{"compound": "ZnIn2Se4 (zinc indium selenide)", "space_group": "Fmm2", "method": "PBE", "remark": "doubtful: it includes the strain energy of another functional's geometry", "energy relative to the ordered I-4 structure [meV/atom]": 0.559}
{"compound": "Ti3Co3GeSi2", "space_group": "P-6", "system": "+1.2% uniaxial strain along [1-100]", "method": "PET-OMat-S (machine-learned potential)", "total energy per atom referenced to zero strain [meV/atom]": 1.073, "σ (uniaxial, tension positive) [GPa]": 2.221}
{"compound": "AlIn5As2Sb4", "space_group": "P3m1", "method": "PET-OMAD-S (machine-learned potential)", "lowest optical phonon frequency at Γ (imaginary shown as negative) [cm-1]": 24.00}
{"compound": "AlInN2", "space_group": "P3m1", "method": "PBEsol", "remark": "doubtful", "average high-frequency dielectric constant": 6.411}
{"compound": "ZrTaSi2", "space_group": "R-3m", "method": "revPBE", "DOS(E_F) [states/eV per atom]": 0.605, "Fermi velocity averaged over the Fermi surface [10⁵ m/s]": 5.124}
{"compound": "W2Se3Te", "space_group": "P3m1", "system": "+1% biaxial strain parallel to (0001)", "method": "HSE06@PBE", "calculated E_g [eV]": 1.23}
{"compound": "As8Te9", "space_group": "R-3m", "method": "LDA", "remark": "doubtful: it includes the strain energy of another functional's geometry", "enthalpy of formation [eV/atom]": 0.00}
{"compound": "NiPtGeSi", "space_group": "Pmn2_1", "method": "rVV10", "electronic density of states near the Fermi level (within about 0.2 eV) [states/eV per atom]": 0.261}
{"compound": "Sn2InAgLi4", "space_group": "R-3m", "method": "PET-OMat-S (machine-learned potential)", "single-crystal elastic constant C44 [GPa]": 12.33}
{"compound": "GeSi6C7", "space_group": "R3m", "system": "P = 6 GPa", "method": "GFN1-xTB (tight binding)", "mean atomic volume [Å^3/atom]": 11.4}
{"compound": "PtVSSe3", "space_group": "P3m1", "method": "SevenNet-0 (machine-learned potential)", "remark": "doubtful: it includes the strain energy of another functional's geometry", "enthalpy of formation [eV/atom]": -0.51}
{"compound": "WNb2C3", "space_group": "P-3m1", "method": "r2SCAN", "electronic density of states near the Fermi level (within about 0.2 eV) [states/eV per atom]": 0.398}
{"compound": "Ni8In3Bi", "space_group": "P-6m2", "method": "SevenNet-0 (machine-learned potential)", "remark": "without LO-TO splitting", "top zone-centre optical mode [cm-1]": 207}
{"compound": "CoMnCs2I6", "space_group": "P-3m1", "method": "PET-OMat-S (machine-learned potential)", "remark": "without LO-TO splitting", "top zone-centre optical mode [cm-1]": 147}
{"compound": "GeSb2S4", "system": "nanosheet", "method": "LDA", "remark": "doubtful", "conduction band minimum below the vacuum level [eV]": 5.78}
{"compound": "SnAl2CaO6", "space_group": "R32", "system": "P = 15 GPa", "method": "r2SCAN", "volume change [%]": -6.711}